Simulation summary

Crystal	Space group	System	Method	Remark	Result
amorphous Ta₂O₅ with a surface OH density of 4.7 nm⁻²	-	surface O atom (bonded to 2 Ta; 1.9 Å below the adsorbate-free surface's top heavy atom) beside the adsorbed product of the step O-H* + O-AlMe(OiPr)* → (O)2Al(OiPr)* + CH4 (earlier: AlMe2(OiPr) monomer binds at O-H and loses Me as CH4), θ = 0.79 nm⁻²	PBEsol ΔSCF on r2SCAN+rVV10 geometries	its lab check passed, but had no case like this; one small patch, and a learned potential made the glass; the surface is metastable, as it has a lower form; the product may have lower forms	O 1s core ionization energy (relative to the vacuum level of the surface with no adsorbate, calibrated using one experimental peak) 534.79 eV; O 1s BE shift from the substrate signal -0.55 eV
reaction IrCl* → Ir* + Cl* on Al/Ir-terminated IrAl(110) precovered with 6.8 Al(CH3) per nm²	-	surface cell area 1.02 nm²	optB88-vdW//rev-vdW-DF2	this method puts whole depositions too far uphill; the layer rearranges into a higher form than its reference, and a lower one may exist; an adsorbed state may be short-lived	ΔrE for separately adsorbed species 1.81 eV
CoCl₂* → CoCl* + Cl* on Co/Si-terminated CoSi(100) with 6.8 preadsorbed CH₃ per nm²	-	surface cell area 1.17 nm²	harmonic transition-state theory on optB88-vdW//rev-vdW-DF2	the same calculation in rev-vdW-DF2 missed its lab check on clean surfaces' barriers; the barrier may be too high, as the path starts above the reactants' lowest state; the layer rearranges into a higher form than its reference, and a lower one may exist	log10 of the probability of reaction per impinging gas molecule at 300 °C, provided the layer does not block it 0.0
bare (111)-oriented Ir	-	band of the Ir-H stretch of IrH bonded to 9 Ir (one mode per cell) at the reacting site after the step GeH4 → GeH3* + H*, cell area 1.0 nm²	rev-vdW-DF2	the product may have lower forms	average length of the bonds undergoing the stretching vibration 1.607 Å
rutile tin dioxide	P4₂/mnm, no. 136	Ru(Sn) defect, spin magnetic moments of 3 and 2 μB in charge states +1 and 0, respectively	DFT (r2SCAN)	-	ΔQ (+1/0) 1.37 amu^½ Å; maximum displacement of any atom between the q = +1 and q = 0 geometries 0.06 Å
amorphous In-Ga-Zn-O (In:Ga:Zn = 1:2:1)	-	O atom (bonded to 2 Ga and 1 Zn; 3.13 Å from the defect) at an O vacancy holding two H (charge +2; as one H on metal and a hydroxyl; the missing O was bonded to 2 In, 1 Ga and 1 Zn; nearest metals Zn at 2.0 Å, In at 2.2 Å, In at 2.3 Å, Ga at 2.5 Å and In at 3.4 Å)	LAK on r2SCAN geometries	such values missed their lab check; a learned potential made the glass	¹⁷O NMR quadrupolar coupling parameter C_Q 4.33 MHz
wurtzite gallium nitride	-	Mn(Ga)–Cd(Ga) complex, charge 0, spin 3/2, about Cs symmetry, nucleus: Cd with 4 N at 2.16 to 2.26 Å, part of the defect, 3.21 Å from the atom with the most spin	hybrid DFT (HSE06)	-	Voronoi spin population of the atom 0.002 electrons; s-orbital spin population in the atom's PAW sphere 0.003 electrons; net p-electron spin within the atom's projector augmented-wave sphere 0.001 electrons; d-orbital spin population in the atom's PAW sphere -0.003 electrons
bare wurtzite ZnO(10-10)	-	reaction GaMe3 → GaMe2* + Me* (dissociative adsorption), 1.34 nm² cell	rev-vdW-DF2//r2SCAN+rVV10	r2SCAN+rVV10 missed its lab check on barriers; a lower path may exist	transition-state energy relative to the adsorbed state 0.47 eV; relative energy of the transition state (zero = separated reactants) -1.01 eV; reverse activation energy 0.54 eV